Computed values

Crystal, Space group, Case, Method, Remark, Computed VBM–CBM gap [eV], measured
RhAgPtNiAl4, Pmmm, -, HSE06, -, 0.00, -
C28H16N2, C2/c, pressure: 6 GPa, DD-RSH-CAM, -, 2.64, -
Hf5Ni4Ge, P4/mmm, -, HISS, -, 0.00, -
Sr2CrSbO6, C2/m, spins parallel, r2SCAN, -, 1.31, -
Cs2TiF2Br2Cl2, Fmmm, -, PBEsol, -, 1.79, -
rock-salt HgSe, Fm-3m, at 4.5 GPa, HSE12s, -, 0.00, HgSe (F-43m) at ambient pressure: band gap 0.0 eV (zero-gap material)
SnSi3O6, R3, on the lattice of SnGe3O6, HSE06, -, 2.79, -
Cs5AgO2Te, P4/mmm, -, GAM, -, 0.76, -
Zr4HfAlN6, C2/m, +1% (001) biaxial strain, PBEsol, -, 0.00, -
FeCuSi, P6_3/mmc, -, PBEsol, not the ground state, 0.00, -
Ag3TaSSe3, R3m, +2% (11-20) biaxial strain, HSE06, -, 2.42, -
NaHg2GaS4, P1, -, HSE06, -, 1.65, -
K4ZnAsP, R3m, -, HSE06@PBE, -, 1.47, -
CuInCr4Se8, F-43m, ↑↑↓↓, HSE06, -, 1.02, -
HfTi3Si2C6, P3m1, -, B3PW91, -, 1.78, -
Ti3Te4, C2/m, -, BEEF-vdW, -, 0.00, -
Ta2Ni5Pd5, Pmmm, -3% uniaxial strain along [010], PBEsol, -, 0.00, -
scandium dioxide, C2/m, +1.2% (001) biaxial strain, HSE06, -, 5.22, -
Ta6Al7, R-3m, uniaxially strained by -2% along [11-20], r2SCAN, -, 0.00, -
Sc2In2AlN5, R3m, -, mBJ, -, 1.96, -
MgTaCu4, F-43m, +1.5% (001) biaxial strain, HSE06, -, 0.00, -
Ba2CdOsO6, Fm-3m, -, PBEsol, -, 0.00, -
Zr2TiPtS8, P2/m, +3.6% uniaxial strain along [010], r2SCANh, -, 1.08, -
Ta9Ir, C2/m, uniaxially strained by -1% along [010], LDA, -, 0.00, -
MnCo3, R-3m, -, GAM, -, 0.00, -
C18H10Cl2, P-1, pressure: 1 GPa, rVV10, doubtful: the cell isn't fully relaxed, 1.04, -
C4H4N8O2, P2_1/c, pressure: 4.5 GPa, MGGAC, -, 2.45, -
Ba3GeAlSn2, Imm2, uniaxially strained by -3% along [100], HSE06, -, 0.00, -
C6H10O3, P3_2, pressure: 8 GPa, SCAN+rVV10, -, 4.71, -
FrK2NbO4, I-42m, +4.5% shear strain between [110] and [001], HSE06, -, 5.07, -
gallium, Pa-3, -, HSE06, -, 0.00, "Ga (Cmce): band gap 0 eV (a metal, no gap)"
dichromium nitride, Pbcn, -, LDA, -, 0.00, "Cr2N (P-31m): band gap 0 eV (metallic, no gap)"